Calculated properties

Formula	System	Functional	Remark	N 1s XPS chemical shift referenced to the N atom bonded to N and 2 H in the free N₂H₄ molecule [eV]	Initial-state contribution to the N 1s core-level shift relative to N bonded to 2 H and N in gas-phase N₂H₄ [eV]	N 1s final-state shift vs. N with 2 H and one N as nearest neighbors in N₂H₄ vapor [eV]
α-cristobalite SiO₂ (101) with silanol number α_OH = 4.9 nm⁻² (single silanols)	N atom (in C2H9N2Si; bonded to 2 H and N; accepting an H bond from O, donating an H bond to O) of the adsorbed product of the step O-SiMe2(NMe2)* + N2H4 → O-SiMe2(NHNH2)* + HNMe2 (earlier: SiMe2(NMe2)2 binds at O-H and loses NMe2 as HNMe2), coverage 0.61 per nm²	r2SCAN ΔSCF on r2SCAN+rVV10 geometries	not checked against measurements; the product may have lower forms	0.02	1.34	-1.32